Within HSE06@PBE, Ge5Si7 in Cm, #8 ((001) in-plane biaxial strain of +0.5%) is found to have a calculated smallest direct gap of 1.198 eV.
Within PET-OMAD-S+D3(BJ) (machine-learned potential), wurtzite CdTe in P63mc is found to have an elastic constant C44 of 11.01 GPa, a Poisson's ratio (Hill average) of 0.372, a longitudinal speed of sound in a polycrystal of 3.183 km/s, a transverse speed of sound in a polycrystal of 1.435 km/s and an elastic Debye temperature of 150.2 K. When CdTe (F-43m) is measured, the Poisson's ratio is 0.4. When CdTe (sphalerite, F-43m) is measured, the Debye temperature is 164 K (0 K). When CdTe (zincblende, F-43m) is measured, the longitudinal speed of sound is 3.4 km/s (300 K) and the transverse speed of sound is 1.7 km/s (300 K).
scheelite-type KO4I (lattice parameters set to KO4Br values) was studied in DFT (PBEsol), where its calculated smallest direct gap equals 2.209 eV.
Sn2ScKO6 in Amm2, #38 was studied in SevenNet-l3i5 (machine-learned potential), where its bulk modulus equals 119 GPa.
CoMnS2 in R-3m, #166 (-1% [0001] uniaxial strain) was studied in DFT (PBEsol), where its volume equals 13.4 Å³ per atom.
Ag4CTe6O in P-62m, #189 was studied in DFT (PBE), where its density of states within about 0.4 eV of the Fermi level equals 0.492 states/eV per atom.
Within DFT (PBEsol), zinc-blende SiGe is found to have a calculated smallest direct gap of 1.576 eV.
TiAl2BaO6 in R32, #155 was studied in r2SCAN meta-GGA, where its density equals 5.177 g/cm³, its mean distance to the nearest neighbour equals 1.924 Å, its lattice constant a equals 5.284 Å, its lattice constant c equals 13.34 Å and its mean distance from the Ba site to its 3 nearest neighbours equals 2.458 Å.
Al2PAs in P3m1, #156 (shear strain of +3.6% between the [1-100] and [0001] directions) was studied in WC, where its hole mass (harmonic mean over directions) equals 0.325 m_e.
Within DFT (PBE), NiZrSi2 in Pmn21, #31 ((100) in-plane biaxial strain of +1.5%) is found to have a volume of 14.8 Å³ per atom.
Sn4PbS5 in I4/mmm, #139 was studied in HSE06 hybrid DFT, where its calculated band gap equals 0.17 eV.
h-boron nitride ((0001) in-plane biaxial strain of -1.5%) was studied in HSE06@PBE, where its calculated band gap equals 4.94 eV. Measurements on unstrained BN (hexagonal, P63/mmc) find a band gap of 5.9 eV (direct).